Formula  Symmetry  Case  Method  Remark  Result
In4SSe2Te  Cm  under biaxial strain of -4.5% in the (100) plane  LDA  -  calculated band gap 0.76 eV
Ag4BaLa  F-43m  -  PBEsol  doubtful  electron-phonon coupling constant λ 2.829; electrons' mean free path at 300 K 1.045 nm